First-principles data

| Formula | Functional | Result |
|---|---|---|
| F_Se substitution with a neighbouring V_Se on the far side of free-standing 1L 2H-WSe₂ | dielectric-dependent range-separated hybrid r2SCAN | lowest-energy charge state for a mid-gap Fermi level 0.00 e; upper limit of the stable charge-state range 1 e; most negative stable charge state -1 e |
| double tellurium vacancy on adjacent sites of one atomic plane in suspended monolayer 2H-WTe₂ | rev-vdW-DF2 | lowest-energy charge state for a mid-gap Fermi level 0.00 e |
| Rh on Pd's site in free-standing monolayer PdS2 (pentagonal) | HSE06 | lowest-energy charge state for a mid-gap Fermi level 0.00 e; upper limit of the stable charge-state range 0.00 e; most negative stable charge state -1 e |
| Sb substitutional at the S site of freestanding single-layer 2H-WS₂ | rev-vdW-DF2 | lowest-energy charge state for a mid-gap Fermi level -1 e |